We ran DFT-r2SCAN on hexagonal Nb4AlSnC2 (No. 187) and found that its basal-plane resistivity due to electron-phonon scattering at room temperature is 19.55 micro-ohm cm, its phonon-limited resistivity along the c axis at room temperature is 140.1 micro-ohm cm, its total EPC strength λ is 0.651 and its electronic MFP λ_e (T = 300 K) is 5.367 nm.

When rhombohedral Au (gold) (No. 166) is calculated with DFT-PBEsol, the basal-plane resistivity due to electron-phonon scattering at room temperature is 2.777 micro-ohm cm, the phonon-limited resistivity along the c axis at room temperature is 3.052 micro-ohm cm, the total EPC strength λ is 0.201 and the electronic MFP λ_e (T = 300 K) is 30.91 nm. In experiments on Au (Fm-3m), the resistivity is 2.35 μΩ cm (DC) and the electron–phonon coupling constant is 0.13 (femtosecond pump-probe reflectivity). In experiments on Au (fcc, Fm-3m), the resistivity is 2.4 μΩ cm (293 K).

We ran DFT-r2SCAN on rhombohedral Ca2Mg3Au (No. 166) and found that its basal-plane resistivity due to electron-phonon scattering at room temperature is 14.73 micro-ohm cm, its phonon-limited resistivity along the c axis at room temperature is 13.15 micro-ohm cm, its total EPC strength λ is 0.354 and its electronic MFP λ_e (T = 300 K) is 9.800 nm.

We ran DFT-PBEsol on rhombohedral Zr2NbMoC3 (No. 160) (using the Ta2NbMoC3 cell parameters) and found that its basal-plane resistivity due to electron-phonon scattering at room temperature is 25.71 micro-ohm cm, its phonon-limited resistivity along the c axis at room temperature is 121.1 micro-ohm cm, its total EPC strength λ is 0.458 and its electronic MFP λ_e (T = 300 K) is 4.857 nm.

When TaRhP (P-62m) is calculated with DFT-r2SCAN, the basal-plane resistivity due to electron-phonon scattering at room temperature is 122.7 micro-ohm cm, the phonon-limited resistivity along the c axis at room temperature is 73.30 micro-ohm cm, the total EPC strength λ is 0.471 and the electronic MFP λ_e (T = 300 K) is 4.109 nm.

When Hf2ZrVN4 (P3m1) (on the lattice of Hf2ZrTaN4) is calculated with DFT-r2SCAN, the basal-plane resistivity due to electron-phonon scattering at room temperature is 159.7 micro-ohm cm, the phonon-limited resistivity along the c axis at room temperature is 72.61 micro-ohm cm, the total EPC strength λ is 0.873 and the electronic MFP λ_e (T = 300 K) is 1.801 nm.

We ran DFT-r2SCAN on tetragonal SrAg2Ge2 (No. 139) (using the SrNi2Ge2 cell parameters) and found that its basal-plane resistivity due to electron-phonon scattering at room temperature is 7.876 micro-ohm cm, its phonon-limited resistivity along the c axis at room temperature is 5.463 micro-ohm cm, its total EPC strength λ is 0.194 and its electronic MFP λ_e (T = 300 K) is 21.99 nm.

When CaCuAl (P4/nmm) (on the lattice of CaPtAl) is calculated with DFT-r2SCAN, the basal-plane resistivity due to electron-phonon scattering at room temperature is 9.538 micro-ohm cm, the phonon-limited resistivity along the c axis at room temperature is 46.03 micro-ohm cm, the total EPC strength λ is 0.347 and the electronic MFP λ_e (T = 300 K) is 9.708 nm.